Simulation summary

aqueous ligand exchange [La(H$_{2}$O)$_{9}$]³⁺ + C$_{2}$O$_{4}$²⁻ → [La(C$_{2}$O$_{4}$)(H$_{2}$O)$_{7}$]⁺ + 2 H$_{2}$O, ligand, in any protonation state: oxalate / PBE0-D3(BJ)/SMD//B3LYP-D4 with no outer waters (remark: the same calculation in ωB97M-V/SMD missed its lab check; the method's mean absolute error on like measurements is 8.8 log units) / log10 of the association constant at 25 °C 12.2
aqueous ligand exchange [Ru(H$_{2}$O)$_{6}$]³⁺ + C$_{2}$H$_{6}$O$_{7}$P$_{2}$²⁻ → [Ru(C$_{2}$H$_{6}$O$_{7}$P$_{2}$)(H$_{2}$O)$_{4}$]⁺ + 2 H$_{2}$O, ligand, in any protonation state: 1-hydroxyethane-1,1-diphosphonate / LC-ωPBE-D3(BJ)/SMD//B3LYP-D4 with no outer waters (remark: the same calculation in ωB97M-V/SMD missed its lab check; the method's mean absolute error on like measurements is 8.8 log units) / log10 of the association constant at 25 °C 26.6